Calculated properties

| Compound | Case | Method | Remark | Binding energy (positive if bound) relative to 2 separate atoms of interstitial F 7.2 Å into the 4H-SiC (Fermi level at the VBM of 4H-SiC) [eV] | Binding energy (positive if bound) relative to 2 separate atoms of interstitial F 7.2 Å into the 4H-SiC (Fermi level at mid-gap of 4H-SiC) [eV] |
|---|---|---|---|---|---|
| regular C-C bond with added 2 F near the interface of SiO2 on the polar faces of 4H-SiC (model 4) | Si-face (0001) 4H-SiC under study at interface 1 with SiO<sub>2</sub>, defect depth 1.1 Å in the 4H-SiC | DFT (r2SCAN) | one site in one model; the defect moves or rebonds away from this site; not checked against measurements | 5.29 | 5.23 |